The reaction GeH4(g) → GeH3* + H* (dissociative adsorption) at two neighbouring rebonded atoms at a step's foot (bare Si and bare Si) on otherwise hydrogen-terminated Si(001) 2x1 surface with rebonded SB-type steps (4.73 nm² slab cell) was studied in rev-vdW-DF2//r2SCAN+rVV10 (remark: r2SCAN+rVV10 missed its lab check on barriers), where its activation barrier relative to the adsorbed state equals 0.09 eV, its ETS relative to separated reactants equals -0.28 eV and its overall energy barrier (largest rise from any state to a later one) equals 0.09 eV.
MgNi2Sn (space group Fm-3m, no. 225) was studied in r2SCAN (remark: not checked against measurements), where its area fraction of open FS sheets equals 88 % and its closed hole pockets, proportion of FS area equals 12 %.